Simulation summary

| formula | case | functional | remark | normal kinetic energy of the departing fragment at 172.28 fs [eV] | normal kinetic energy of the departing fragment at 223.28 fs [eV] | normal kinetic energy of the departing fragment at 271.28 fs [eV] | normal kinetic energy of the departing fragment at 323.1 fs [eV] |
|---|---|---|---|---|---|---|---|
| amorphous HfO2 surface with 6.7 nm⁻² OH, modified by OH→Br replacement at 1.7 nm⁻² | recoil ejection of HfBr from the surface, 16.45 eV recoil of HfBr as a whole along the outward surface normal, 5 Hf-O bonds to the surface, Hf 2.58 Å below the highest atom, 1.19 nm² cell, 0 K, single trajectory, departing fragment = kicked atoms plus any ligands still attached, minus any atoms that broke away | r2SCAN molecular dynamics | may be off, as the trajectory didn't conserve energy well; a learned potential made the glass | 1.57 | 1.12 | 1.65 | 0.99 |